First-principles data

compound; system; theory; remark; core-level C 1s binding-energy shift (relative to C bonded to O and 2 C in gaseous Ni(acac)2) [eV]; initial-state part of the C 1s shift (relative to C bonded to O and 2 C in gaseous Ni(acac)2) [eV]; final-state (screening) part of the C 1s shift (relative to C bonded to O and 2 C in gaseous Ni(acac)2) [eV]
α-cristobalite SiO2(101) with 4.9 Q³ silanols/nm²; "C atom (in C5H7NiO2; bonded to O and 2 C; one of 2 alike) of the adsorbed product of the step O-H* + Ni(acac)2 → O-Ni(acac)* + Hacac, adsorbed at a surface density of 0.61 × 10¹⁴ per cm²"; r²SCAN ΔSCF on r²SCAN+rVV10 geometries; "not checked against measurements; the product may have lower forms"; 0.81; 1.08; -0.27